multilayer WSe$_{2}$ (layers: 5, stacking: AbA BaB AcA BaB AbA), sites labeled bottom to top, uppercase for anions and lowercase for cations by rev-vdW-DF2 with spin-orbit coupling (remark: not checked against measurements) => absolute Γ-point VBM position (referenced to the vacuum above) -5.011 eV, projected weight of the highest-energy valence band state on layer 1 from the bottom 4 %, projected weight of the highest-energy valence band state on layer 2 from the bottom 24 %, projected weight of the highest-energy valence band state on layer 3 from the bottom 44 %, projected weight of the highest-energy valence band state on layer 4 from the bottom 24 %, projected weight of the highest-energy valence band state on layer 5 from the bottom 4 %
a 5-layer stack of WS2 in AbA BcB AbA BcB AbA stacking, sites lettered from the bottom, anions in capitals by optB86b-vdW (remark: not checked against measurements) => valence-band maximum (VBM) vs. vacuum above the slab -5.294 eV, E$_{CBM}$ − E$_{vac}$ (top side) -4.179 eV
MoS$_{2}$ multilayer (N = 4) with the atomic-plane sequence AbA CaC AbA BcB, sites labeled bottom to top, uppercase for anions and lowercase for cations by rev-vdW-DF2 with spin-orbit coupling (remark: not checked against measurements) => absolute Γ-point VBM position (referenced to the vacuum above) -5.618 eV, projected weight of the highest-energy valence band state on layer 1 from the bottom 6 %, projected weight of the highest-energy valence band state on layer 2 from the bottom 29 %, projected weight of the highest-energy valence band state on layer 3 from the bottom 46 %, projected weight of the highest-energy valence band state on layer 4 from the bottom 18 %, CBM energy at 0.56 of the distance from Γ to K, referenced to the top-surface vacuum level -4.663 eV